{"formula": "a C dangling bond (backed by three Si) near the interface of SiO2 on 4H-SiC(1-100)", "case": "0.4 Å into the 4H-SiC from interface 1", "xc": "HISS", "remark": "one site in one model; shallow levels aren't counted", "stable charge with the Fermi level at the VBM of 4H-SiC [e]": 0.00, "stable charge with the Fermi level at the CBM of 4H-SiC [e]": -1}